crystal & case & theory & remark & isotropic hyperfine constant a(²⁹Si) [MHz] & anisotropic ²⁹Si hyperfine constant b (A∥ = a + 2b) [MHz] \\
\hline
silicon-I & defect pair of a substitutional Al dopant and a Fe interstitial (Al_{Si}–Fe_{i}), charge 0, spin 3/2, about Cs symmetry, nucleus: Si with 4 Si at 2.36 to 2.42 Å and 1 Fe at 2.72 Å, 2.72 Å from the atom with the most spin, mean of 2 alike & HSE06 & the isotropic part lacks core polarization & -7.16 & -1.01 \\